cubic TaC (Fm3̄m, cubic), H at a vacancy trap on the Ta sublattice, H coordinated by 1 C, vacancy formation energy included, H referenced to H₂ gas and removed Ta to elemental Ta | r²SCAN+rVV10 on rescaled r²SCAN geometries (remark: not checked against measurements) | solution energy (without zero-point energy) 3.86 eV | solution energy (with zero-point energy from r2SCAN) 3.97 eV
K atom inserted into amorphous Na₂Si₂O₅, q = +1, midgap Fermi level, mean over the most stable site in each supercell | HSE06 on r²SCAN geometries (remark: not checked against measurements; a learned potential made the glass) | solution energy (against a free K atom) -2.60 eV
Y atom inserted into amorphous Si₃N₄, q = +1, midgap Fermi level, mean over the most stable site in each supercell | r²SCAN (remark: not checked against measurements; a learned potential made the glass; the guest binds to a flaw of the glass in some cells; the glass settled further in some cells) | solution energy (against bulk Y) -1.76 eV | solution energy (against a free Y atom) -5.87 eV
Mo atom inserted into amorphous Cu₅₀Zr₅₀, seeded in the largest open-volume sites and relaxed, site-averaged | RPBE on r²SCAN geometries (remark: not checked against measurements; a learned potential made the glass) | solution energy (against bulk Mo) 0.71 eV | solution energy at the easiest hop's saddle (against bulk Mo) 1.63 eV
cubic RuAl (Pm3̄m, cubic), substitutional platinum impurity at the aluminum site (Pt_Al) | optB86b-vdW on r²SCAN geometries (remark: not checked against measurements) | solution energy (against bulk Pt and bulk Al) 1.78 eV
organosilicate glass (SiCOH) with CH2 as a quarter of its bridges (modelled as Si32C16O48H32), one Xe atom, at one cell's lowest site, centred 2.97 Å from the nearest atom of the undisturbed glass, closest contact Xe to H 3.07 Å | PBE0-D3(BJ) on r²SCAN+rVV10 geometries (remark: not checked against measurements; the glass is a bond-switching model) | solution energy (from the free gas, negative if bound) -0.40 eV
extra Mo atom in PSG with P:Si = 1:8, q = +1, midgap Fermi level, mean over the most stable site in each supercell | r²SCAN (remark: not checked against measurements; the glass is a bond-switching model) | solution energy (against bulk Mo) 3.47 eV | solution energy (against a free Mo atom) -2.15 eV
amorphous Al2SiO5, one triplet O2 molecule, at one cell's lowest site, centred 2.49 Å from the nearest atom of the undisturbed glass, closest contact O to Al 2.22 Å | r²SCAN on r²SCAN+rVV10 geometries (remark: not checked against measurements; a learned potential made the glass; the search can miss sites where the gas takes an electron or reacts) | solution energy (from the free gas, negative if bound) 0.28 eV
amorphous H₁₂Si₁₀₈ (a-Si:H, 10 at.% H), one HCl molecule, at the minimum-energy site of one simulation cell, centre 2.2 Å from the closest atom of the guest-free glass, closest contact H···H = 2.34 Å | r²SCAN on r²SCAN+rVV10 geometries (remark: not checked against measurements; a learned potential made the glass; for the intact gas, which may also react with the glass) | solution energy (from the free gas, negative if bound) 0.32 eV
hexagonal VN (P6̄m2, hexagonal), bound H–vacancy pair, with the vacancy on the V site,, H coordinated by 1 N, vacancy formation energy included, H referenced to H₂ gas and removed V to elemental V | r²SCAN (remark: not checked against measurements) | solution energy (without zero-point energy) 5.00 eV | solution energy (with zero-point energy) 5.15 eV
Ni3Si (Pm-3m), interstitial B, most stable site, B next to 6 Ni, B taken from α-rhombohedral B | r²SCAN+rVV10 on rescaled r²SCAN geometries (remark: not checked against measurements) | solution energy (without zero-point energy) 0.97 eV
orthorhombic TiSi₂ (Fddd, orthorhombic), substitutional germanium impurity at the titanium site (Ge_Ti), chemical-potential range limited by precipitation of the pure elements or by vacancies forming spontaneously, without other compounds as competing phases | PBEsol on r²SCAN geometries (remark: not checked against measurements) | solution energy (Ti-rich, Ge from bulk Ge) 4.55 eV | solution energy (Si-rich, Ge from bulk Ge) 2.54 eV